ordered Mg0.25Zn0.75Se0.25Te0.75 (space group R3m, rhombohedral) | GGA-PBEsol | CBM effective mass 0.10 m_0
MgCa2Se3 (space group Cc, monoclinic) | rMS-RPBEl | CBM effective mass 0.31 m_0
calcium magnesium silicide (CaMgSi) (space group F-43m, cubic) | r²SCAN | CBM effective mass 0.37 m_0
ordered Hf0.25Zr0.75Cl2 (space group R3m, rhombohedral) | optB88-vdW | CBM effective mass 0.72 m_0
Ga2AlP2Sb (space group Imm2) | GGA-PBEsol | CBM effective mass 0.20 m_0
TaNaAs2 (space group I-42d, tetragonal) | TASK | CBM effective mass 0.74 m_0
YLa2F3Br6 (space group C2/m, monoclinic) | HSE06+D3(BJ) | CBM effective mass 0.71 m_0
SrRaSTe (space group R3m, rhombohedral) | rSCAN | CBM effective mass 0.42 m_0
Sr2AlTaO6 (space group I4/m) | HSE | CBM effective mass 0.78 m_0
Ga2SSe2 (space group I41md, tetragonal) | N12 | CBM effective mass 0.22 m_0
ordered MgS0.25Te0.75 (space group Cm, monoclinic) | GGA-PBEsol | CBM effective mass 0.20 m_0
Cd3BaSe4 (space group P63/mmc, hexagonal) | GGA-PBEsol | CBM effective mass 0.26 m_0